Computed values

monoclinic AsTe$_{2}$ (space group P2$_{1}$), neutral missing tellurium atom (site 1 of 4), 36-site supercell
functional: HSE12
remark: doubtful
computed max. energy gap near E$_{F}$: 0.607 eV
computed energy gap between occupied and unoccupied states: 0.607 eV

CrRh2 (space group I41/amd), (001) surface, 5.6 Å film
functional: DFT (PBEsol)
average nearest-neighbor distance: 2.590 angstrom
film thickness (nucleus to nucleus): 3.780 angstrom
minimum atomic pair distance r$_{min}$: 2.571 angstrom

CaNbPd6 (space group P4/mmm), neutral Pd vacancy (next to 2 Ca, 2 Nb and 8 Pd), 32-atom cell, from the pure elements
functional: hybrid DFT (HSE06)
remark: doubtful: it includes the strain energy of another functional's geometry
formation energy: 2.09 eV

tetragonal ordered Ga$_{0.8}$Al$_{0.2}$Sb (space group I-4), (1 0 0)-oriented surface, slab thickness = 19.4 Å
functional: hybrid DFT (HSE06)
conduction band minimum below the vacuum level: 3.88 eV

monoclinic intermetallic Ta$_{6}$Ru$_{5}$Rh (space group C2/m)
functional: DFT (r2SCAN)
minimum atomic pair distance r$_{min}$: 2.631 angstrom

tetragonal intermetallic Ta$_{3}$Ni$_{4}$ (space group I4/mmm), (1 0 0)-oriented surface, slab thickness = 4.7 Å
functional: SOGGA
DOS within ~0.2 eV of E$_{F}$: 1.255 states/eV per atom

trigonal MnPbTeO$_{6}$ (space group P312), (11-20)-oriented surface, slab thickness = 7.7 Å
functional: hybrid DFT (HSE06)
remark: not the ground state
average nearest-neighbor distance: 1.892 angstrom
film thickness (nucleus to nucleus): 7.364 angstrom
minimum atomic pair distance r$_{min}$: 1.698 angstrom

hexagonal intermetallic Y$_{3}$NiPtAg$_{3}$ (space group P-62c)
functional: DFT (r2SCAN)
density: 8.291 g/cc
average nearest-neighbor distance: 2.855 angstrom
lattice parameter a: 7.314 angstrom
lattice constant c: 7.299 angstrom
mean bond length at the Pt site for 9-fold coordination: 2.893 angstrom
mean bond length at the Ni site for 9-fold coordination: 2.858 angstrom

chalcopyrite CuAlSe$_{2}$, aluminum-site silver, on 1 of 8 sublattice sites
functional: DFT (r2SCAN)
ΔE$_{sub}$: 2.63 eV

rhombohedral In$_{3}$Se$_{4}$ (indium selenide) (space group R-3m), indium-site hafnium (6-fold site), on 1 of 12 sublattice sites
functional: rev-vdW-DF2
remark: doubtful: it includes the strain energy of another functional's geometry
ΔE$_{sub}$: -1.19 eV

Ag3CuAl2 (space group P4mm), (110) surface, 4.3 Å film
functional: hybrid DFT (HSE06)
computed band-gap energy: 0.00 eV

orthorhombic intermetallic LuPtAl (space group Pnma), (1 0 0)-oriented surface, slab thickness = 10.0 Å
functional: r2SCAN+SOC
remark: doubtful: it includes the strain energy of another functional's geometry
surface energy σ: 1.60 J/m2

monoclinic La$_{6}$NSe$_{3}$S$_{2}$ (space group C2/m)
functional: PET-OMAD-S (machine-learned potential)
lowest ω$_{opt}$(Γ) (< 0 if imaginary): 56.10 cm⁻¹

orthorhombic CuGe$_{2}$As$_{3}$ (space group Imm2), (1 0 0)-oriented surface, slab thickness = 4.0 Å
functional: DFT (PBEsol)
ionization energy: 4.71 eV

cubic intermetallic MgPtCuIn (space group F-43m)
functional: DFT (PBEsol)
atomic volume: 16.0 Å3/atom

monoclinic Mg$_{4}$Zr$_{2}$Ag$_{3}$AuGa$_{4}$ (space group Pm)
functional: DFT (r2SCAN)
density: 6.722 g/cc
average nearest-neighbor distance: 2.692 angstrom
lattice parameter a: 7.626 angstrom
b-axis lattice constant: 4.402 angstrom
lattice constant c: 8.341 angstrom
lattice angle β of the conventional cell: 107.8 deg

KFeAgF6 (space group C2)
functional: DFT (PBEsol)
Debye characteristic temperature from elastic data: 223.6 K

Zn2Ge2P3As (space group C2)
functional: DFT (PBEsol)
density: 4.516 g/cc
average nearest-neighbor distance: 2.353 angstrom
lattice parameter a: 12.14 angstrom
b-axis lattice constant: 5.477 angstrom
lattice constant c: 5.497 angstrom
lattice angle β of the conventional cell: 116.7 deg

orthorhombic Sc$_{4}$SnSe$_{3}$ (scandium tin selenide) (space group Cmmm)
functional: HISS
atomic volume: 21.5 Å3/atom

ScTeI, tellurium-site phosphorus in a sheet, on 1 of 12 sublattice sites
functional: DFT-LDA
computed max. energy gap near E$_{F}$: 0.701 eV
computed energy gap between occupied and unoccupied states: 0.000 eV

tetragonal RbAlO$_{2}$ (rubidium aluminum oxide) (space group I-42d), (1 1 0)-oriented surface, slab thickness = 7.9 Å
functional: SevenNet-l3i5 (machine-learned potential)
surface energy σ: 1.08 J/m2

SrSc4Zn5 (space group P4/mmm)
functional: BEEF-vdW
remark: doubtful: it includes the strain energy of another functional's geometry
formation enthalpy: -0.31 eV per atom

tetragonal Y$_{4}$CS$_{3}$ (space group I4/mmm), sulfur-site iodine (site 1 of 2), on 1 of 12 sublattice sites
functional: r2SCAN+SOC
ΔE$_{sub}$: 3.73 eV

rhombohedral LaCoH$_{6}$ (lanthanum cobalt hydride) (space group R-3m), lanthanum-site barium, on 1 of 4 sublattice sites
functional: PBEsol+SOC
cell spin magnetic moment: 0.959 μ_B
largest on-site spin moment: 0.293 μ_B
magnitude of the largest atomic orbital magnetic moment: 0.003 μ_B

trigonal intermetallic MgZr$_{6}$Bi$_{2}$ (space group P31m), neutral magnesium self-interstitial, 27-site supercell
functional: DFT (r2SCAN)
maximum host-atom displacement Δr$_{max}$: 1.342 angstrom

FeAsO4 (space group C2), neutral Fe vacancy, 24-atom cell
functional: DFT (PBEsol)
cell spin magnetic moment: 4 μ_B
largest on-site spin moment: 3.669 μ_B

tetragonal intermetallic MnNi$_{2}$Al$_{3}$ (space group P4/mmm), aluminum-site mercury (13-fold site), on 1 of 12 sublattice sites
functional: DFT (PBEsol)
DOS within ~0.4 eV of E$_{F}$: 0.490 states/eV per atom
spin polarisation near the Fermi level: -12.51 %
cell spin magnetic moment: 8.692 μ_B
largest on-site spin moment: 2.272 μ_B

hexagonal intermetallic Hf$_{6}$PdGa$_{2}$ (space group P-62m), neutral missing gallium atom, 27-site supercell
functional: AM05
DOS within ~0.4 eV of E$_{F}$: 0.958 states/eV per atom

trigonal ZrTi$_{2}$Sn$_{2}$S$_{10}$ (zirconium titanium tin sulfide) (space group P3m1), sulfur-site bromine (site 6 of 10), on 1 of 30 sublattice sites
functional: MS1
remark: doubtful: the moment doesn't fit the electron count, so bands are partly filled on this k-mesh
cell spin magnetic moment: 0.561 μ_B
largest on-site spin moment: 0.044 μ_B

rhombohedral ordered AlP$_{0.5}$Sb$_{0.5}$ (space group R3m), (11-20)-oriented surface, slab thickness = 4.1 Å
functional: hybrid DFT (HSE06)
average nearest-neighbor distance: 2.411 angstrom
film thickness (nucleus to nucleus): 2.992 angstrom
minimum atomic pair distance r$_{min}$: 2.286 angstrom

rhombohedral CsRhSe$_{2}$ (cesium rhodium selenide) (space group R3m), (11-20)-oriented surface, slab thickness = 3.9 Å
functional: DFT-LDA
WF: 2.93 eV

Hf5NbFe4 (space group P4/mmm), (101) surface, 9.2 Å film
functional: PET-OMat-S (machine-learned potential)
surface energy σ: 2.35 J/m2